Computed values

Task: estimate the r2SCAN+rVV10 result for Tl2HfBr4Cl2 [C2/m].
Answer: m_h* along c 0.82 mₑ, effective mass of holes in the b direction 1.0 mₑ and m_h* normal to the bc plane 3.4 mₑ

Task: estimate the r²SCAN result for Na3MoO4F [Pnma].
Answer: m*_h,a 1.9 mₑ and m_h* along c 45 mₑ

Q: What does r2SCAN+U give for Rb3Mn2F7 [I4/mmm]?
A: The m_h* (ab plane) is 28 mₑ.

Task: estimate the r²SCAN result for barium americate [C2/c].
Answer: m_h* along c 1.9 mₑ and effective mass of holes in the b direction 4.1 mₑ

Task: estimate the r2SCAN+rVV10 result for Bi3InSe6 [R3m].
Answer: m_h* (ab plane) 0.61 mₑ and m_h* along c 0.56 mₑ

Task: estimate the r2SCAN+U result for Li2CoGeO4 [Pc].
Answer: m_h* along c 23 mₑ

Q: What does r²SCAN give for MgBeS2 [Cm]?
A: The effective mass of holes in the b direction is 0.39 mₑ, the hole mass m_h at 29 degrees from [101] is 2.0 mₑ and the hole mass m_h at 5 degrees from [10−1] is 13 mₑ.

Q: What does r2SCAN+rVV10 give for Zn3Te2Se [Cc]?
A: The m* of holes at 2° from the normal to (001) is 0.32 mₑ, the valence-band hole effective mass at an angle of 2° to a is 0.77 mₑ and the effective mass of holes in the b direction is 0.94 mₑ.

Task: estimate the r2SCAN+rVV10 result for Tl2SrPuS4 [P2/m].
Answer: m_h* (⊥ ab plane) 0.42 mₑ, effective mass of holes in the b direction 0.77 mₑ and m*_h,a 1.5 mₑ

Q: What does r2SCAN+rVV10 give for CsTeSe3 [P2_1/c]?
A: The effective mass of holes in the b direction is 0.28 mₑ, the hole mass m_h at 4 degrees from [101] is 0.37 mₑ and the hole mass m_h at 28 degrees from [10−1] is 2.3 mₑ.

Task: estimate the r²SCAN result for Na4Mg3H10 [I4/mmm].
Answer: m_h* (ab plane) 0.80 mₑ and m_h* along c 3.2 mₑ

Q: What does r2SCAN+rVV10 give for K2ZnSiTe4 [I-42m]?
A: The m_h* (ab plane) is 0.60 mₑ and the m_h* along c is 0.87 mₑ.

Task: estimate the r²SCAN result for LiSnF5 [C2/c].
Answer: hole mass m_h at 5 degrees from [101] 9.7 mₑ, effective mass of holes in the b direction 14 mₑ and hole mass m_h at 7 degrees from [10−1] 47 mₑ

Q: What does r²SCAN give for Na2ReF6 [P4_2/mnm]?
A: The m_h* (ab plane) is 12 mₑ.

Task: estimate the r2SCAN+U result for TlCoCl3 [P63/mmc].
Answer: m_h* (ab plane) 8.9 mₑ and m_h* along c 3.2 mₑ

Q: What does r2SCAN+rVV10 give for C30H16N4 [P-1]?
A: The effective hole mass at 11 degrees from the direction perpendicular to the a–c plane is 1.7 mₑ and the effective mass of holes at 10° to the c-axis is 4.3 mₑ.

Q: What does r2SCAN+U give for CuFeCrO4 [P4_122]?
A: The m_h* (ab plane) is 6.6 mₑ and the m_h* along c is 4.5 mₑ.

Q: What does r2SCAN+rVV10 give for Ca2PbSnCl8 [P2/m]?
A: The hole mass m_h at 11 degrees from [101] is 0.80 mₑ, the hole mass m_h at 13 degrees from [10−1] is 3.4 mₑ and the effective mass of holes in the b direction is 13 mₑ.

Task: estimate the r2SCAN+rVV10 result for AgAuGa2Se4 [I-4].
Answer: m_h* (ab plane) 0.72 mₑ and m_h* along c 0.21 mₑ

Q: What does r²SCAN give for orthorhombic distrontium silicide?
A: The effective mass of holes in the b direction is 0.34 mₑ, the m*_h,a is 0.77 mₑ and the m_h* along c is 2.4 mₑ.

Q: What does r2SCAN+rVV10 give for Fr2Ag2ZrTe4 [C222]?
A: The effective mass of holes in the b direction is 0.58 mₑ, the m_h* along c is 1.0 mₑ and the m*_h,a is 1.6 mₑ.

Task: estimate the r2SCAN+rVV10 result for Ba2NdInS5 [Cmc2_1].
Answer: effective mass of holes in the b direction 0.52 mₑ, m*_h,a 3.1 mₑ and m_h* along c 3.5 mₑ

Task: estimate the r²SCAN result for Cs2PbO3 [Cmcm].
Answer: m_h* along c 2.8 mₑ, effective mass of holes in the b direction 23 mₑ and m*_h,a 24 mₑ

Q: What does r²SCAN give for SrZrSi3O9 [P-6c2]?
A: The m_h* (ab plane) is 11 mₑ and the m_h* along c is 1.3 mₑ.

Task: estimate the r2SCAN+rVV10 result for Rb2LiGaAs2 [Ibam].
Answer: m*_h,a 0.44 mₑ, m_h* along c 0.99 mₑ and effective mass of holes in the b direction 7.8 mₑ

Task: estimate the r2SCAN+U result for Ac3FeO6 [Cmc21].
Answer: effective mass of holes in the b direction 4.9 mₑ, m_h* along c 5.6 mₑ and m*_h,a 17 mₑ

Task: estimate the r2SCAN+U result for Mn5(AsO4)3Cl [P63/m].
Answer: m_h* along c 0.44 mₑ

Q: What does r²SCAN give for Zn4V2O9 [P-3c1]?
A: The m_h* (ab plane) is 1.2 mₑ and the m_h* along c is 17 mₑ.

Task: estimate the r2SCAN+U result for BiNiO(AsO4) [P-1].
Answer: effective mass of holes at 2° to the b-axis 2.0 mₑ, valence-band hole effective mass at an angle of 10° to a 6.4 mₑ and m* of holes at 9° from the normal to (001) 15 mₑ

Task: estimate the r²SCAN result for Ce3UN6 [R-3].
Answer: m_h* (ab plane) 5.9 mₑ and m_h* along c 6.6 mₑ

Task: estimate the r²SCAN result for Sm2OS2 [P2_1/c].
Answer: effective mass of holes at 11° to the c-axis 0.50 mₑ, effective mass of holes in the b direction 2.8 mₑ and m_h at 11° to the (100) plane normal 3.3 mₑ

Q: What does r²SCAN give for TbScGe2O7 [C2]?
A: The hole mass m_h at 7 degrees from [10−1] is 1.2 mₑ, the hole mass m_h at 12 degrees from [101] is 5.2 mₑ and the effective mass of holes in the b direction is 7.4 mₑ.